crystal & case & method & remark & excess energy per atom relative to the bulk metal [eV] & cohesive energy per atom of the adsorbed cluster, including its bonding to the surface, vs. free atoms (positive = bound) [eV] \\
\hline
a 3-atom Fe cluster on Si(111), with one CH3 on each top Si atom & lowest form found, unreacted with the surface & r²SCAN+rVV10 & this method missed its lab check; an atom lies within the surface; the lowest form lies wholly beneath the top layer; the flat form isn't level & 1.52 & 3.36 \\